First-principles data

[revPBE0] YAgOSe in P4/nmm: calculated bandgap = 2.83 eV
[DFT-HSE06] cubic Pd3Rh in Pm-3m, No. 221, constrained to the Pd3Ag lattice: calculated bandgap = 0.00 eV
[DFT-PBEsol] CSiTi2 MAX phase: ρ(300 K) = 13.9 μΩ·cm
[SevenNet-0 (machine-learned potential)] LuRhF6 in R-3: lowest Γ-point phonon frequency excluding acoustic modes (imaginary reported as negative) = 99.89 1/cm
[DFT-r2SCAN] hexagonal SiSn2Ti3Zr3 in P-62m, No. 189 (remark: doubtful): e-ph resistivity at 300 K (I ∥ ab) = 107.1 μΩ·cm, c-axis resistivity due to electron-phonon scattering at 300 K = 37.25 μΩ·cm, electron-phonon mass enhancement parameter λ = 0.228, conduction-electron mean free path at 300 K = 5.326 nm
[DFT (LDA)] trigonal CSi3Sn4 in P3m1, No. 156, (0001)-plane biaxial strain: +2.25%: lowest Γ-point phonon frequency excluding acoustic modes (imaginary reported as negative) = 46.62 1/cm
[DFT-PBEsol] tetragonal Rh6TiV in P4/mmm, No. 123: mean atomic volume = 13.5 A^3/atom
[DFT-HSE06] monoclinic CaK2O4Pb in P2/m, No. 10: mean bond length between the Ca site and its 6 nearest neighbours = 2.370 Å